formula & system & method & remark & result \\
\hline
a-SiO2 (4.1 OH/nm²) & reaction [C4H9O3P]H* + HfI4 → [C4H9O3P]HfI3* + HI at a full inhibitor layer of butylphosphonic acid (bound by BuPO3H2 + OH* → PC4H10O3* + H2O; 3.4 per nm²), 1.45 nm² surface unit cell, gas-phase pressure of 10 Pa & transition-state theory on rev-vdW-DF2//r2SCAN+rVV10 & not checked against measurements; a chelated product may be lower; one patch of a glass that a learned potential made; the slab has a lower form; with estimated vibrations & log10 of the net rate per site in s⁻¹, ignoring competing reactions (150 °C) 4.0; log10 of the net rate per site in s⁻¹, ignoring competing reactions (250 °C) 3.9; log10 of the net rate per site in s⁻¹, ignoring competing reactions (350 °C) 3.9 \\
amorphous Si3N4 with surface densities of 4.3 NH2 and 4.3 NH per nm² & reaction C2F3O2* + H* → CHF3 + CO2* at a full inhibitor layer of CF3COOH (bound by CF3COOH + NH2* → C2O2F3* + NH3; 3.4 per nm²), simulation cell cross-section 1.16 nm² & transition-state theory on ωB97M-V//r2SCAN+rVV10 & r2SCAN+rVV10 missed its lab check on layers' densities and losses; its edge-sharing tetrahedra may be unusually reactive; one patch of a glass that a learned potential made; the loss may only thin the layer; the slab has a lower form & log10 of the net rate per site in s⁻¹, ignoring competing reactions (150 °C) -22.7; log10 of the net rate per site in s⁻¹, ignoring competing reactions (250 °C) -15.8; log10 of the net rate per site in s⁻¹, ignoring competing reactions (350 °C) -11.0; log10 of the net rate per site in s⁻¹, ignoring competing reactions (450 °C) -7.6 \\
pristine W(110) & reaction [C4H10N]* + Hf(NMe2)4 → NMe2* + [C4H10N]Hf(NMe2)3 (Hf(NMe2)4 = tetrakis(dimethylamido)hafnium) at a full inhibitor layer of butylamine (bound by BuNH2 → C4H10N* + ½ H2; 6.1 per nm²), 1.48 nm² surface unit cell, gas-phase pressure of 10 Pa & transition-state theory on rev-vdW-DF2//r2SCAN+rVV10 & not checked against measurements; an inhibitor lifts off the surface, over an unknown barrier; from a constrained structure, not a true saddle; the final products' energy is unknown; with estimated vibrations & log10 of the net rate per site in s⁻¹, ignoring competing reactions (150 °C) -96.4; log10 of the net rate per site in s⁻¹, ignoring competing reactions (250 °C) -79.3; log10 of the net rate per site in s⁻¹, ignoring competing reactions (350 °C) -67.6 \\